Simulation summary

AuAgLa₂ [Pmc2₁] by r²SCAN → zz component of the Au electric-field-gradient tensor in its principal axis system -18.6 ×10²¹ V/m², Au quadrupolar asymmetry parameter ηQ 0.57, Au quadrupolar coupling magnitude 247 MHz, highest Au NQR frequency 130 MHz